Calculated properties

Q: What does PET-OMAD-S (machine-learned potential) give for α-germanium monotelluride (-2.4% biaxial strain in the (0001) plane)?
A: The energy relative to the unstrained cell is 6.995 meV/atom and the mean in-plane stress, positive in tension is -1.822 GPa.

Q: What does WC give for hexagonal niobium diboride (-1% uniaxial strain along [0001])?
A: The volume is 9.1 Å³/atom.